Calculated properties

compound, case, method, remark, result
decomposition of surface-bound AlHCl to surface-bound AlH and chlorine adatom on Cu(111), -, harmonic transition-state theory on r²SCAN+rVV10//rev-vdW-DF2, the same calculation in rev-vdW-DF2 missed its lab check on barriers, "lg(k_fwd/s⁻¹) at 200 °C 7.5; lg(k_fwd/s⁻¹) at 300 °C 8.4; lg(k_fwd/s⁻¹) at 400 °C 9.1; log10 of the reverse rate constant in s⁻¹ at 300 °C, per site at unit coverages 11.5"
the reaction HfCl3* → HfCl2* + Cl* on Hf/N-terminated HfN(100), -, harmonic transition-state theory on RPBE//rev-vdW-DF2, the program warned about an electronic state, "lg(k_fwd/s⁻¹) at 200 °C 8.5; lg(k_fwd/s⁻¹) at 300 °C 9.2; lg(k_fwd/s⁻¹) at 400 °C 9.7; log10 of the reverse rate constant in s⁻¹ at 300 °C, per site at unit coverages 6.3"
reaction Ir(MeCp)* + O* → Ir* + cyclo[C(CH3)(O)CHCHCHCH]* on Ir(111), -, harmonic transition-state theory on RPBE//rev-vdW-DF2, "the saddle is only one stage's, and another may be higher; a much lower path may exist; DFT didn't follow the whole path", "log10 of the forward rate constant in site⁻¹ s⁻¹ at 200 °C and unit coverages -14.9; log10 of the forward rate constant in site⁻¹ s⁻¹ at 300 °C and unit coverages -10.3; log10 of the forward rate constant in site⁻¹ s⁻¹ at 400 °C and unit coverages -7.0; log10 of the reverse rate constant in s⁻¹ at 300 °C, per site at unit coverages 6.8"
decomposition of surface-bound CCHO to surface-bound CCO and hydrogen adatom on Mo(321), -, harmonic transition-state theory on RPBE//rev-vdW-DF2, -, "lg(k_fwd/s⁻¹) at 200 °C 5.9; lg(k_fwd/s⁻¹) at 300 °C 7.3; lg(k_fwd/s⁻¹) at 400 °C 8.2; log10 of the reverse rate constant in s⁻¹ at 300 °C, per site at unit coverages 4.9"
elementary step CNH* → NH* + C* on NiSi(111) with mixed Ni/Si termination, -, harmonic transition-state theory on r²SCAN+rVV10//rev-vdW-DF2, the same calculation in rev-vdW-DF2 missed its lab check on barriers, lg(k_fwd/s⁻¹) at 200 °C -1.8; lg(k_fwd/s⁻¹) at 300 °C 0.8; lg(k_fwd/s⁻¹) at 400 °C 2.6
the reaction Co(CO)3(NO)* → Co(CO)3* + NO* on Si-terminated CoSi2(111) precovered with 16.1 Si per nm², 1.12 nm² cell, harmonic transition-state theory on r²SCAN+rVV10//rev-vdW-DF2, the same calculation in rev-vdW-DF2 missed its lab check on clean surfaces' barriers, "lg(k_fwd/s⁻¹) at 200 °C 1.9; lg(k_fwd/s⁻¹) at 300 °C 3.9; lg(k_fwd/s⁻¹) at 400 °C 5.3; log10 of the reverse rate constant in s⁻¹ at 300 °C, per site at unit coverages 6.6; log10 of the reactive sticking probability at 300 °C -5.3"
"SiF2CH3(ads) → CH3(ads) + SiF2(ads) on δ-Ni2Si(100) with Ni termination, axes b < a < c", -, harmonic transition-state theory on r²SCAN+rVV10//rev-vdW-DF2, the same calculation in rev-vdW-DF2 missed its lab check on barriers; no saddle was found on the path, "lg(k_fwd/s⁻¹) at 200 °C 7.4; lg(k_fwd/s⁻¹) at 300 °C 8.6; lg(k_fwd/s⁻¹) at 400 °C 9.5; log10 of the reverse rate constant in s⁻¹ at 300 °C, per site at unit coverages 11.3"
"surface reaction Ti(CH3)(ads) + H(ads) → Ti(ads) + CH4(ads) on TiN(100), N/Ti-terminated", -, harmonic transition-state theory on rev-vdW-DF2, "this method missed its lab check on barriers; the saddle is only one stage's, and another may be higher; a lower minimum lies just before the saddle; DFT didn't follow the whole path", log10 of the forward rate constant in site⁻¹ s⁻¹ at 200 °C and unit coverages 11.0; log10 of the forward rate constant in site⁻¹ s⁻¹ at 300 °C and unit coverages 11.4; log10 of the forward rate constant in site⁻¹ s⁻¹ at 400 °C and unit coverages 11.8